| Compound | Symmetry | System | Method | Remark | Result |
|---|---|---|---|---|---|
| Y2VAsO8 | I-4m2, #119 | - | DFT (PBEsol) | - | mass per unit volume 4.551 g/cm3; average distance from each atom to its closest neighbor 1.806 Å; cell parameter a 7.086 Å; cell parameter along the c axis 6.273 Å; average bond length from V to its 4 closest atoms 1.710 Å; average bond length from As to its 4 closest atoms 1.708 Å |
| ScHfPd6 | P4/mmm | Ni substituting for Pd (next to 4 Hf and 8 Pd), 1 in 24 | r2SCAN+rVV10 | - | substitution energy 0.73 eV |
| Ga6N3P2As | C222, #21 | S-on-P substitution (SP), 1-in-4 replacement | HSE06 hybrid DFT | doubtful: it includes the strain energy of another functional's geometry | substitution energy 0.45 eV |
| CaNi4Ga8 | C2/m | Zn substituting for Ni, 1 in 8 | HSE06 hybrid DFT | - | DOS within ~0.4 eV of EF 0.256 states/eV per atom |
| LaAlWO6 | P312 | Ti substituting for La, 1 in 6 | B3LYP | - | calculated largest spacing between adjacent energy levels near the Fermi level 2.863 eV; calculated gap between the highest occupied and lowest unoccupied levels 1.874 eV; cell spin magnetic moment 1 Bohr magnetons; maximum local spin moment 0.612 Bohr magnetons |
| A15 Nb3Pt | Pm-3n, #223 | Cu-on-Pt substitution (CuPt), 1-in-8 replacement | r2SCAN+rVV10 | - | DOS within ~0.4 eV of EF 1.001 states/eV per atom |
| Bi3InSe6 | P21/m, #11 | Cd-on-Bi substitution (CdBi) (site 1 of 3), with 16.7% cadmium | r2SCAN meta-GGA | doubtful | cell spin magnetic moment 0.397 Bohr magnetons; maximum local spin moment 0.115 Bohr magnetons |
| WMo3 | Pm-3n, #223 | neutral Mo-on-W antisite defect (MoW), 32-atom simulation cell | BEEF-vdW | - | DOS within ~0.4 eV of EF 0.638 states/eV per atom |
| Nb5Si3 (pentaniobium trisilicide) | Fmmm, #69 | vanadium-on-Si substitution (10-fold site), 1-in-12 replacement | DFT (PBEsol) | - | substitution energy 3.10 eV |
| CuSbSe | P213, #198 | - | PET-OMat-S (machine-learned potential) | - | incompressibility 66 GPa |
| PdIn | Pm-3m, #221 | Rh-on-In substitution (RhIn), with 25% rhodium | r2SCAN meta-GGA | - | cell parameter a 3.219 Å; per-atom volume change ΔV/V0 -4.292 % |
| Ti3Ta2C4 | C2/m, #12 | Mo-on-Ta substitution (MoTa), 1-in-6 replacement | r2SCAN+SOC | - | DOS within ~0.4 eV of EF 0.322 states/eV per atom |
| TaNbMoP3 | Cm | neutral Mo-on-Ta antisite, 36-atom cell, from the pure elements | r2SCAN+SOC | doubtful: it includes the strain energy of another functional's geometry | defect formation energy 0.68 eV |
| In2TiFCl4 | P4/mmm, #123 | - | r2SCAN meta-GGA | - | maximum local spin moment 0.861 Bohr magnetons |
| Ta3Sn | Pm-3n, #223 | - | BEEF-vdW | - | DOS within ~0.4 eV of EF 0.981 states/eV per atom |
| TaW4Mo5 | P4/mmm | (101) surface, 12.4 Å film | SG4 | - | calculated bandgap 0.00 eV |
| InAl4As2Sb3 | R3m, #160 | S-on-As substitution (SAs) (site 1 of 2), with 12.5% sulfur | HSE06 hybrid DFT | - | calculated gap between the highest occupied and lowest unoccupied levels 0.000 eV |
| Sc6ZrSe8 | I4/mmm, #139 | neutral Se vacancy (VSe) (6-fold site), 30-atom simulation cell | r2SCAN meta-GGA | - | DOS within ~0.4 eV of EF 0.571 states/eV per atom |
| Sb2SeTe2 | Pnma | As substituting for Se, 1 in 8 | r2SCAN meta-GGA | - | maximum local spin moment 0.451 Bohr magnetons |
| (100)-oriented Pt10GeSi4 surface | C2/m, #12 | 10.2 Å thick | HSE06 hybrid DFT | - | calculated bandgap 0.00 eV |
| Ru2PO5 | I41/amd, #141 | - | r2SCAN meta-GGA | - | mass per unit volume 5.686 g/cm3; average distance from each atom to its closest neighbor 1.732 Å; cell parameter a 5.385 Å; cell parameter along the c axis 12.61 Å; average bond length from Ru to its 6 closest atoms 2.083 Å |
| Al21SiP11As9 | P3, #143 | - | HSE06 hybrid DFT | - | calculated largest spacing between adjacent energy levels near the Fermi level 1.820 eV; calculated gap between the highest occupied and lowest unoccupied levels 0.000 eV |
| Ba3Mg6Pt3AgAu2 | Fmm2, #42 | - | SCAN+rVV10 | - | DOS within ~0.4 eV of EF 0.406 states/eV per atom; mixing energy relative to BaMg2PtAu and BaMg2PtAg in the I4mm structure 0.072 meV atom⁻¹ |
| CoPd2Pt | R3m, #160 | - | r2SCAN meta-GGA | - | net spin moment 0.76 μB/atom |
| LaPd4Sn6 | - | slab cut parallel to the (001) plane, thickness: approx. 10 Å, indexing: ordered cell | N12 | doubtful | DOS within ~0.2 eV of EF 0.435 states/eV per atom |
| Pd5Ag3 | Fmmm | (110) surface, 11.4 Å film | DFT (PBEsol) | - | work function Φ 5.14 eV |
| RbSrCl3 | Pnma | (001) surface, 7.6 Å film | r2SCAN meta-GGA | - | E_vac − E_VBM 6.95 eV |
| TaIrRh | P63/mmc | (10-10) surface, 3.8 Å film | rMS-RPBEl | doubtful: it includes the strain energy of another functional's geometry | surface energy σ 2.36 J m⁻² |
| V7Co6 | R-3m, #166 | - | MEAM (force field) | - | atomic volume 12.3 Å³/atom |
| (001)-oriented α-cesium perrhenate surface | I41/amd, #141 | 14.7 Å thick | r2SCAN meta-GGA | - | surface energy σ 0.15 J m⁻² |
| Rb5AgSb2 | R-3m | neutral Rb-on-Ag antisite, 32-atom cell, from the pure elements | MS-PBEl | doubtful: it includes the strain energy of another functional's geometry | defect formation energy 1.85 eV |
| LuCu2O4 | I41/a, #88 | neutral Cu-on-Lu antisite defect (CuLu), 28-atom cell, chemical potentials of the pure elements | DFT (PBEsol) | doubtful | defect formation energy 8.77 eV |